{"compound": "orthorhombic SrSnS₂", "space_group": "Amm2", "method": "rVV10", "remark": "doubtful: the gap is so narrow that the bands may be inverted", "mh* (harmonic average over directions) [m₀]": 0.193}
{"compound": "triclinic CuAg₃Zn₂Si₂S₈", "space_group": "P1", "system": "+2% uniaxial strain along [010]", "method": "PBEsol", "mh* (harmonic average over directions) [m₀]": 0.751, "energy relative to the unstrained structure [meV/atom]": 1.603, "uniaxial stress (+ tensile, − compressive) [GPa]": 1.371}
{"compound": "orthorhombic InS", "space_group": "Pnnm", "system": "-1.5% uniaxial strain along [100]", "method": "GLLB-SC", "mh* (harmonic average over directions) [m₀]": 0.729}
{"compound": "tetragonal CdSiN₂", "space_group": "I4̄2d", "system": "+2.4% biaxial strain in the (001) plane", "method": "GLLB-SC", "mh* (harmonic average over directions) [m₀]": 1.419}
{"compound": "trigonal HfSnO₄", "space_group": "P3̄m1", "method": "r2SCAN+D3(BJ)", "mh* (harmonic average over directions) [m₀]": 3.272}
{"compound": "monoclinic Tl₂PbBr₄", "space_group": "C2/m", "system": "-2.4% uniaxial strain along [100]", "method": "PBEsol", "mh* (harmonic average over directions) [m₀]": 0.366, "energy relative to the unstrained structure [meV/atom]": 0.429, "uniaxial stress (+ tensile, − compressive) [GPa]": -0.130}
{"compound": "HfPt2SSe5", "space_group": "Cm", "method": "r2SCAN+D3(BJ)", "mh* (harmonic average over directions) [m₀]": 0.866}
{"compound": "monoclinic C₆H₉N₃S₂", "space_group": "P2₁", "system": "+2.4% biaxial strain in the (001) plane, other dimensions held", "method": "rVV10", "remark": "doubtful: the cell isn't fully relaxed", "mh* (harmonic average over directions) [m₀]": 6.137, "energy relative to the unstrained structure [meV/atom]": 0.743, "direction-averaged in-plane stress σip (positive for tension) [GPa]": 0.410}
{"compound": "Ba4PbBr10", "space_group": "I4/m", "method": "LDA", "remark": "doubtful", "mh* (harmonic average over directions) [m₀]": 1.003}
{"compound": "RbKCuP", "space_group": "P21/m", "method": "TASK", "remark": "doubtful", "mh* (harmonic average over directions) [m₀]": 3.066}
{"compound": "orthorhombic Al₃N₂As", "space_group": "Cmc2₁", "system": "+2.25% biaxial strain in the (001) plane, other dimensions held", "method": "r2SCAN", "remark": "doubtful", "mh* (harmonic average over directions) [m₀]": 1.036}
{"compound": "trigonal RbK₅As₂", "space_group": "P3m1", "method": "r2SCAN", "remark": "doubtful", "mh* (harmonic average over directions) [m₀]": 1.671}
{"compound": "monoclinic InSH", "space_group": "Pm", "system": "-2% uniaxial strain along [001]", "method": "r2SCAN+D4", "mh* (harmonic average over directions) [m₀]": 2.479}
{"compound": "C6H4BrNO3", "space_group": "P21/c", "method": "optB88-vdW", "mh* (harmonic average over directions) [m₀]": 1.719}
{"compound": "orthorhombic Zn₂Cd₂SSeTe₂", "space_group": "Amm2", "system": "-0.8% biaxial strain in the (001) plane", "method": "PBEsol+D3(BJ)", "remark": "doubtful: the differences between the cells may be largely numerical noise or rounding", "mh* (harmonic average over directions) [m₀]": 0.181}
{"compound": "tetragonal MgPb₄SSe₄", "space_group": "I4/m", "system": "at 6 GPa", "method": "PBEsol", "mh* (harmonic average over directions) [m₀]": 0.141}